First-principles data

| formula | space group | method | result |
|---|---|---|---|
| F3 Fr1 Pb1 | R3c | B3LYP+SOC | stiffness matrix element C44 5.88 GPa; ν<sub>VRH</sub> 0.376; polycrystalline longitudinal sound velocity 2.065 km/s; isotropic aggregate V<sub>S</sub> 0.921 km/s; Debye characteristic temperature from elastic data 107.0 K |
| ordered W<sub>2.5</sub>Mo<sub>0.5</sub>Si | P-4m2 | PET-MAD-S 1.6 (machine-learned potential) | stiffness matrix element C44 129.3 GPa; ν<sub>VRH</sub> 0.244; polycrystalline longitudinal sound velocity 5.463 km/s; isotropic aggregate V<sub>S</sub> 3.179 km/s; Debye characteristic temperature from elastic data 427.8 K |
| Cu1 In1 Mg1 Pt1 | F-43m | PBEsol+SOC | stiffness matrix element C44 72.40 GPa; ν<sub>VRH</sub> 0.391 |
| C1 Si1 Sn8 | I-4 | PET-OMAD-S (machine-learned potential) | stiffness matrix element C44 28.37 GPa; ν<sub>VRH</sub> 0.314; polycrystalline longitudinal sound velocity 3.766 km/s; isotropic aggregate V<sub>S</sub> 1.959 km/s; Debye characteristic temperature from elastic data 214.0 K |
| ordered InAs<sub>0.8</sub>Sb<sub>0.2</sub> | I-4m2 | PET-OMAD-S (machine-learned potential) | stiffness matrix element C44 31.71 GPa; ν<sub>VRH</sub> 0.296; Vickers hardness predicted by an empirical model 3.506 GPa; polycrystalline longitudinal sound velocity 3.780 km/s; isotropic aggregate V<sub>S</sub> 2.034 km/s; Debye characteristic temperature from elastic data 218.9 K |
| Mg6 O8 Ti1 | Fm-3m | PBEsol | stiffness matrix element C44 120.0 GPa; ν<sub>VRH</sub> 0.209; polycrystalline longitudinal sound velocity 8.874 km/s; isotropic aggregate V<sub>S</sub> 5.381 km/s; Debye characteristic temperature from elastic data 822.4 K |
| Ba1 F1 Se2 Y1 | P4/mmm | PET-MAD-S 1.6 (machine-learned potential) | stiffness matrix element C44 18.49 GPa; ν<sub>VRH</sub> 0.266; polycrystalline longitudinal sound velocity 4.541 km/s; isotropic aggregate V<sub>S</sub> 2.566 km/s; Debye characteristic temperature from elastic data 282.0 K |
| ordered In<sub>0.8</sub>Ga<sub>0.2</sub>As<sub>0.4</sub>Sb<sub>0.6</sub> | R3m | PET-OMat-S (machine-learned potential) | stiffness matrix element C44 18.85 GPa; ν<sub>VRH</sub> 0.284; Vickers hardness predicted by an empirical model 3.129 GPa; polycrystalline longitudinal sound velocity 3.586 km/s; isotropic aggregate V<sub>S</sub> 1.970 km/s; Debye characteristic temperature from elastic data 204.9 K |
| GaAl4AsSb4 | R3m | PET-MAD-S 1.6 (machine-learned potential) | stiffness matrix element C44 26.21 GPa; ν<sub>VRH</sub> 0.266; Vickers hardness predicted by an empirical model 4.364 GPa; polycrystalline longitudinal sound velocity 4.566 km/s; isotropic aggregate V<sub>S</sub> 2.577 km/s; Debye characteristic temperature from elastic data 280.3 K |
| Hf2TiRh9 | P-3m1 | PET-OMAD-S (machine-learned potential) | stiffness matrix element C44 98.59 GPa; ν<sub>VRH</sub> 0.280; polycrystalline longitudinal sound velocity 5.396 km/s; isotropic aggregate V<sub>S</sub> 2.981 km/s; Debye characteristic temperature from elastic data 406.6 K |
| Hf1 In1 Ni1 Rh1 | F-43m | PBEsol | stiffness matrix element C44 80.52 GPa; ħω_p (directional average) 4.645 eV; directionally averaged resistivity–mean free path product 10.41 10⁻¹⁶ Ω m²; ν<sub>VRH</sub> 0.379; polycrystalline longitudinal sound velocity 4.469 km/s; isotropic aggregate V<sub>S</sub> 1.971 km/s |
| Au1 Na3 O1 | Pm-3m | WC | stiffness matrix element C44 23.95 GPa; ν<sub>VRH</sub> 0.245; polycrystalline longitudinal sound velocity 3.959 km/s; isotropic aggregate V<sub>S</sub> 2.301 km/s; Debye characteristic temperature from elastic data 286.2 K |